Computed values

Q: What does GLLB-SC give for WMoSeSTe2 (P3m1) (remark: doubtful)?
A: The conduction-band effective mass is 0.86 m0.

Q: What does PBEsol give for LiO$_6$RbTa$_2$ (No. 155)?
A: The V/N is 12.4 Å^3/atom.

Q: What does PBE give for Au$_5$Sb (No. 155)?
A: The formation energy per atom is 0.03 eV atom⁻¹.

Task: estimate the HSE06 result for antiperovskite Sr3PbO (Pm-3m) (remark: doubtful: the gap is so narrow that the bands may be crossed or inverted).
Answer: calculated band gap 0.12 eV

Task: estimate the CHGNet 0.3.0 (machine-learned potential) result for dhcp lanthanum metal (No. 194) (remark: without LO-TO splitting).
Answer: highest-frequency Γ mode without LO–TO splitting 52 cm⁻¹

Task: estimate the PBEsol result for double perovskite La$_2$MgO$_6$Zr.
Answer: lattice parameter a 5.636 angstrom, lattice parameter b 5.761 angstrom, cell parameter along the c axis 9.792 angstrom, D$_{calc}$ 6.226 g/cm³, average nearest-neighbor distance 2.143 angstrom and β (conventional cell) 124.8 degrees

Task: estimate the PBE result for O$_4$Y$_2$Zn (No. 160) (ε$_{biax}$ = -4.5% in the (11$\bar{2}$0) plane, all other strains zero).
Answer: calculated direct gap E$_g$,dir 2.595 eV

Task: estimate the MACE-MPA-0 (machine-learned potential) result for AuGa$_2$Pd (No. 225).
Answer: elastic constant C$_{11}$ 95.13 GPa, elastic constant C$_{12}$ 96.47 GPa and elastic constant C$_{44}$ 1.33 GPa

Task: estimate the PBE result for a sheet of GaSe.
Answer: ionization potential (IP) 5.84 eV

Q: What does AM05 give for W4NS (I-4m2)?
A: The formation energy per atom is 0.33 eV atom⁻¹.

Task: estimate the r²SCAN result for Ge$_2$Se$_3$Sn (No. 8) (remark: doubtful: it includes the strain energy of another functional's geometry).
Answer: formation energy per atom -0.24 eV atom⁻¹

Task: estimate the r²SCAN result for LaLuO$_7$Si$_2$ (No. 5) (applied [100]–[010] shear of +6.75%).
Answer: average nearest-neighbor distance 1.742 angstrom, d$_{min}$(O–first shell) 1.617 angstrom and d$_{max}$ from O to its first coordination shell 1.670 angstrom

Q: What does PBE give for BaO$_9$Sr$_2$Ta$_3$ (No. 123) (using the BaSr$_2$Ru$_3$O$_9$ cell parameters)?
A: The calculated band gap is 0.00 eV.

Q: What does r²SCAN give for rhombohedral bismuth iron oxide (at p = 15 GPa)?
A: The magnetic moment per atom is 0.00 Bohr magnetons per atom.
In experiments on BiFeO3 (perovskite), the saturation moment per atom is 0.01 μB (in a saturating field, 5 K, weak ferromagnetism of canted antiferromagnet, epitaxial film, SQUID magnetometry).

Q: What does PBE give for CoHfNiSi$_2$ (No. 119) (-1.5% [001] uniaxial strain)?
A: The V/N is 13.5 Å^3/atom.

Q: What does HSE06@PBE give for a two-dimensional crystal of BaO$_4$Sn$_3$ (remark: doubtful)?
A: The ionization potential (IP) is 3.64 eV.